Ti2CoIn [C2/m, #12], (100) face, t_film = 18.5 Å | HSEsol | theoretical energy band gap: 0.0 eV
Pd2Au6Al [C2/m, #12] | DFT-r2SCAN | volume: 17 A^3/atom